## rock salt-type AlN:B (8.33% of cations), stress-free, one quasi-random Al44B4N48 cell
HSE06 on r²SCAN+rVV10 geometries results
remark: not checked against measurements
valence band top measured from that of the wurtzite phase, using anion alignment: 0.11 eV
CBM relative to wurtzite CBM (aligned at the anions): -0.15 eV

## rock salt-type AlN:Sc (29.2% of cations), stress-free, one quasi-random Al34Sc14N48 cell
HSE06 on r²SCAN+rVV10 geometries results
remark: not checked against measurements
valence band top measured from that of the wurtzite phase, using anion alignment: 1.14 eV
CBM relative to wurtzite CBM (aligned at the anions): -0.82 eV

## GaN:Sc (37.5 cat%), layered hexagonal structure with the layers fixed flat, stress-free, one quasi-random Ga30Sc18N48 cell
HSE06 on r²SCAN+rVV10 geometries results
remark: not checked against measurements
valence band top measured from that of the wurtzite phase, using anion alignment: 0.91 eV
CBM relative to wurtzite CBM (aligned at the anions): -0.03 eV

## rock salt-type AlN:In (16.7% of cations), stress-free, one quasi-random Al40In8N48 cell
HSE06 on r²SCAN+rVV10 geometries results
remark: not checked against measurements
valence band top measured from that of the wurtzite phase, using anion alignment: 0.47 eV
CBM relative to wurtzite CBM (aligned at the anions): 1.34 eV